Calculated properties

the gas-phase reaction Ti(NEtMe)4 + H2S → Ti(NEtMe)3(SH) + HNEtMe was studied in transition-state theory on ωB97M-V//PBE0-D3(BJ) (remark: not checked against measurements; a lower saddle may have been missed; the barrier from the reactants' complex may be much higher), where its log10 of the rate per molecule in s⁻¹ under 100 Pa of the co-reactant (200 °C) equals 0.1, its log10 of the rate per molecule in s⁻¹ under 100 Pa of the co-reactant (300 °C) equals 0.4 and its log10 of the rate per molecule in s⁻¹ under 100 Pa of the co-reactant (400 °C) equals 0.6. Within transition-state theory on ωB97M(2)//PBE0-D3(BJ), the gas-phase reaction ScCp3 + NH3 → ScCp2(NH2) + CpH (remark: not checked against measurements; the barrier from the reactants' complex may be much higher) is found to have a log10 of the rate per molecule in s⁻¹ under 100 Pa of the co-reactant (200 °C) of -1.1, a log10 of the rate per molecule in s⁻¹ under 100 Pa of the co-reactant (300 °C) of -0.5 and a log10 of the rate per molecule in s⁻¹ under 100 Pa of the co-reactant (400 °C) of 0.0. the gas-phase reaction PdCp(allyl) + HF → PdCpF + propene was studied in transition-state theory on r²SCAN-D4//PBE0-D3(BJ) (remark: not checked against measurements; the saddle lies below the separated products; a ground state's spin is unsure; the products need a change of spin; the barrier from the reactants' complex may be much higher), where its log10 of the rate per molecule in s⁻¹ under 100 Pa of the co-reactant (200 °C) equals -3.6, its log10 of the rate per molecule in s⁻¹ under 100 Pa of the co-reactant (300 °C) equals -2.4 and its log10 of the rate per molecule in s⁻¹ under 100 Pa of the co-reactant (400 °C) equals -1.6. Within transition-state theory on r²SCAN-D4//PBE0-D3(BJ), the gas-phase reaction Al(OiPr)3 + H2O → Al(OH)(OiPr)2 + iPrOH (remark: not checked against measurements; the saddle lies below the separated products; the reactants first form a complex; the barrier from the reactants' complex may be much higher; at the collision or kT/h limit) is found to have a log10 of the rate per molecule in s⁻¹ under 100 Pa of the co-reactant (400 °C) of 6.9. Within transition-state theory on ωB97M(2)//PBE0-D3(BJ), the gas-phase reaction SiH(NMe2)3 + NH3 → SiH(NH2)(NMe2)2 + HNMe2 (remark: not checked against measurements; the barrier from the reactants' complex may be much higher) is found to have a log10 of the rate per molecule in s⁻¹ under 100 Pa of the co-reactant (200 °C) of -11.1, a log10 of the rate per molecule in s⁻¹ under 100 Pa of the co-reactant (300 °C) of -8.9 and a log10 of the rate per molecule in s⁻¹ under 100 Pa of the co-reactant (400 °C) of -7.3. the gas-phase reaction SrCp2 + NH3 → SrCp(NH2) + CpH was studied in transition-state theory on ωB97M-V (remark: not checked against measurements; the saddle lies below the separated products; the barrier from the reactants' complex may be much higher), where its log10 of the rate per molecule in s⁻¹ under 100 Pa of the co-reactant (200 °C) equals -8.8, its log10 of the rate per molecule in s⁻¹ under 100 Pa of the co-reactant (300 °C) equals -6.0 and its log10 of the rate per molecule in s⁻¹ under 100 Pa of the co-reactant (400 °C) equals -4.6. Within transition-state theory on ωB97M-V//PBE0-D3(BJ), the gas-phase reaction GaI3 + H2O → GaI2(OH) + HI (remark: not checked against measurements; the saddle lies below the separated products; the barrier from the reactants' complex may be much higher) is found to have a log10 of the rate per molecule in s⁻¹ under 100 Pa of the co-reactant (200 °C) of -3.0, a log10 of the rate per molecule in s⁻¹ under 100 Pa of the co-reactant (300 °C) of -1.9 and a log10 of the rate per molecule in s⁻¹ under 100 Pa of the co-reactant (400 °C) of -1.1. the gas-phase reaction SiHMe(OEt)2 + NH3 → SiMe(NH2)(OEt)2 + H2 was studied in transition-state theory on ωB97M(2)//PBE0-D3(BJ) (remark: not checked against measurements; the barrier from the reactants' complex may be much higher), where its log10 of the rate per molecule in s⁻¹ under 100 Pa of the co-reactant (200 °C) equals -15.5, its log10 of the rate per molecule in s⁻¹ under 100 Pa of the co-reactant (300 °C) equals -12.4 and its log10 of the rate per molecule in s⁻¹ under 100 Pa of the co-reactant (400 °C) equals -10.3. Within transition-state theory on CCSD(T)//PBE0-D3(BJ), the gas-phase reaction GaMe3 + H2O → GaMe2(OH) + CH4 (remark: not checked against measurements; the barrier from the reactants' complex may be much higher) is found to have a log10 of the rate per molecule in s⁻¹ under 100 Pa of the co-reactant (200 °C) of -3.1, a log10 of the rate per molecule in s⁻¹ under 100 Pa of the co-reactant (300 °C) of -2.1 and a log10 of the rate per molecule in s⁻¹ under 100 Pa of the co-reactant (400 °C) of -1.3. the gas-phase reaction Co(MeCp)(cod) + NH3 → Co(NH2)(cod) + MeCpH (cod: 1,5-cyclooctadiene) was studied in transition-state theory on ωB97M-V//PBE0-D3(BJ) (remark: not checked against measurements; the products need a change of spin; the barrier from the reactants' complex may be much higher), where its log10 of the rate per molecule in s⁻¹ under 100 Pa of the co-reactant (200 °C) equals -20.4, its log10 of the rate per molecule in s⁻¹ under 100 Pa of the co-reactant (300 °C) equals -16.4 and its log10 of the rate per molecule in s⁻¹ under 100 Pa of the co-reactant (400 °C) equals -13.5. Within transition-state theory on ωB97M-V//PBE0-D3(BJ), the gas-phase reaction SiH3Cl + HF → SiH3F + HCl (remark: not checked against measurements; the barrier from the reactants' complex may be much higher) is found to have a log10 of the rate per molecule in s⁻¹ under 100 Pa of the co-reactant (200 °C) of -7.8, a log10 of the rate per molecule in s⁻¹ under 100 Pa of the co-reactant (300 °C) of -5.8 and a log10 of the rate per molecule in s⁻¹ under 100 Pa of the co-reactant (400 °C) of -4.4. the gas-phase reaction Ni(dmamp)2 + H2O → Ni(OH)(dmamp) + Hdmamp (dmamp: 1-dimethylamino-2-methyl-2-propoxo) was studied in transition-state theory on PBE0-D3(BJ) (remark: not checked against measurements; the saddle lies below the separated products; a ground state's spin is unsure; the products need a change of spin; the barrier from the reactants' complex may be much higher), where its log10 of the rate per molecule in s⁻¹ under 100 Pa of the co-reactant (200 °C) equals -0.4, its log10 of the rate per molecule in s⁻¹ under 100 Pa of the co-reactant (300 °C) equals 0.1 and its log10 of the rate per molecule in s⁻¹ under 100 Pa of the co-reactant (400 °C) equals 0.5. Within transition-state theory on PBE0-D3(BJ), the gas-phase reaction Ta(NtBu)(NEt2)3 + NH3 → Ta(NtBu)(NH2)(NEt2)2 + HNEt2 (remark: not checked against measurements; the barrier from the reactants' complex may be much higher) is found to have a log10 of the rate per molecule in s⁻¹ under 100 Pa of the co-reactant (200 °C) of -2.3, a log10 of the rate per molecule in s⁻¹ under 100 Pa of the co-reactant (300 °C) of -1.6 and a log10 of the rate per molecule in s⁻¹ under 100 Pa of the co-reactant (400 °C) of -1.1. the gas-phase reaction Hf(MeCp)2Me(OMe) + H2O → Hf(MeCp)Me(OH)(OMe) + MeCpH was studied in transition-state theory on ωB97M-V//PBE0-D3(BJ) (remark: not checked against measurements; the barrier from the reactants' complex may be much higher), where its log10 of the rate per molecule in s⁻¹ under 100 Pa of the co-reactant (200 °C) equals -6.9, its log10 of the rate per molecule in s⁻¹ under 100 Pa of the co-reactant (300 °C) equals -5.3 and its log10 of the rate per molecule in s⁻¹ under 100 Pa of the co-reactant (400 °C) equals -4.2. the gas-phase reaction PH2(tBu) + H2O → PH(tBu)(OH) + H2 was studied in transition-state theory on ωB97M(2)//PBE0-D3(BJ) (remark: not checked against measurements; the barrier from the reactants' complex may be much higher), where its log10 of the rate per molecule in s⁻¹ under 100 Pa of the co-reactant (200 °C) equals -26.9, its log10 of the rate per molecule in s⁻¹ under 100 Pa of the co-reactant (300 °C) equals -21.8 and its log10 of the rate per molecule in s⁻¹ under 100 Pa of the co-reactant (400 °C) equals -18.2. Within transition-state theory on ωB97M(2)//PBE0-D3(BJ), the gas-phase reaction Ti(OtBu)4 + HF → TiF(OtBu)3 + tBuOH (remark: not checked against measurements; the reactants first form a complex; the barrier from the reactants' complex may be much higher) is found to have a log10 of the rate per molecule in s⁻¹ under 100 Pa of the co-reactant (200 °C) of 3.9, a log10 of the rate per molecule in s⁻¹ under 100 Pa of the co-reactant (300 °C) of 3.5 and a log10 of the rate per molecule in s⁻¹ under 100 Pa of the co-reactant (400 °C) of 3.3.